amorphous indium-zinc oxide (2:1 In:Zn), O atom (neighbours Zn at 1.92 Å (which has 4 O), Zn at 2.02 Å (5 O), In at 2.15 Å (5 O), In at 2.23 Å (6 O)), non-defective cell, melt-quench realization 7, spectrum broadened by 1 eV, photon energies calibrated using the experimental ZnO peak | r2SCAN with a full core hole (remark: such values missed their lab check; a learned potential made the glass) | energy position of peak 5 of 5 in the O K-edge X-ray absorption near-edge structure 544.2 eV